Simulation summary

| Compound | Case | Theory | Remark | Formation energy in the +2 charge state with the Fermi level at the valence band maximum [eV] | Formation energy in the +1 charge state with the Fermi level at the valence band maximum [eV] | Formation energy in the 0 charge state with the Fermi level at the valence band maximum [eV] | Formation energy in the -1 charge state with the Fermi level at the valence band maximum [eV] | Formation energy in the -2 charge state with the Fermi level at the valence band maximum [eV] | Energy of defect formation with the Fermi level at the gap centre [eV] |
|---|---|---|---|---|---|---|---|---|---|
| zinc-blende silicon carbide | Be_C, under the most favourable growth conditions for the dopant, Δμ_Be = -0.13 eV and Δμ_C = -0.59 eV relative to the elemental phases | r²SCAN with HSE06 band edges | not checked against measurements | 3.00 | 4.05 | 5.39 | 7.24 | 9.79 | 5.17 |